DFT results

crystal	case	method	remark	result
clean Cu(100)	ordered monolayer of the sulfonic acid C12H26O3S (R-SO3H → RSO3* + ½ H2, R = dodecyl), 4.51 molecules per square nanometre, with 2 in the computational cell	rev-vdW-DF2	this kind of calculation missed its lab check; such changes were mostly too negative	overlayer-induced change in work function ΔW -1.17 eV
hydroxylated α-Al2O3(0001), with 15.3 bridging OH per nm²	ordered monolayer of the silanetriol C18H40O3Si (O-H* + R-Si(OH)3 → O-Si(OH)2R* + H2O, R = octadecyl), 5.11 molecules per nm², 1 per cell	BEEF-vdW on rev-vdW-DF2 geometries	this kind of calculation missed its lab check; such changes were mostly too negative; the silanes aren't cross-linked	surface-dipole contribution to the work function change on coating (vacuum-level step, no band bending) 0.99 eV
bare (101) surface of anatase TiO2	ordered monolayer of the phosphonic acid C18H39O3P (R-PO(OH)2 → RPO3H* + H*, R = octadecyl, H* on a surface anion), 5.17 molecules per square nanometre, with 2 in the computational cell	optB88-vdW on rev-vdW-DF2 geometries	this kind of calculation missed its lab check; such changes were mostly too negative; protons moved, so the layer isn't quite the equation's product	surface-dipole contribution to the work function change on coating (vacuum-level step, no band bending) -1.45 eV
clean Mo(110)	ordered monolayer of the thiol C10H5F17S (R-SH → RS* + ½ H2, R = 1H,1H,2H,2H-perfluorodecyl), 2.86 molecules per square nanometre, with 1 in the computational cell	optB88-vdW on rev-vdW-DF2 geometries	this kind of calculation missed its lab check; such changes were mostly too negative; noisy by about 0.05 eV	overlayer-induced change in work function ΔW -0.14 eV
bare (-111) surface of the monoclinic polymorph of HfO2	ordered monolayer of the phosphonic acid C11H26NO3P (R-PO(OH)2 → RPO3H* + H*, R = 11-aminoundecyl, H* on a surface anion), 4.58 molecules per square nanometre, with 2 in the computational cell	BEEF-vdW on rev-vdW-DF2 geometries	this kind of calculation missed its lab check; such changes were mostly too negative; a proton has passed between the heads, so the equation gives their average form	surface-dipole contribution to the work function change on coating (vacuum-level step, no band bending) -1.73 eV
clean Ru(0001)	ordered monolayer of the thiol C6H6S (R-SH → RS* + ½ H2, R = phenyl), 3.97 molecules per square nanometre, with 2 in the computational cell	optB88-vdW on rev-vdW-DF2 geometries	this kind of calculation missed its lab check; such changes were mostly too negative; noisy by about 0.05 eV	overlayer-induced change in work function ΔW -2.07 eV
clean W(110)	ordered monolayer of the amine C8H19N (R-NH2 → RNH2*, R = octyl), 3.54 molecules per square nanometre, with 1 in the computational cell	r²SCAN+rVV10 on rev-vdW-DF2 geometries	this kind of calculation missed its lab check; such changes were mostly too negative	overlayer-induced change in work function ΔW -2.63 eV
β-Si3N4(0001) with 6.0 OH and 6.0 NH per nm²	ordered monolayer of the silanetriol C8H20O3Si (O-H* + R-Si(OH)3 → O-Si(OH)2R* + H2O, R = octyl), 2 molecules per nm², 1 per cell	BEEF-vdW on rev-vdW-DF2 geometries	this kind of calculation missed its lab check; such changes were mostly too negative; the silanes aren't cross-linked	surface-dipole contribution to the work function change on coating (vacuum-level step, no band bending) -0.80 eV